DFT results

compound, theory, remark, Te–V pair migration energy along [12̄0] (Ag sites) [eV], Em^[001] (Te interstitial/interstitialcy) [eV], Em^[12̄0] (Te interstitial/interstitialcy) [eV]
Te migration along the Σ5 (210)[001] symmetric tilt grain boundary in fcc Ag, RPBE, the same calculation in r2SCAN missed its lab check, 0.50, 0.46, 0.49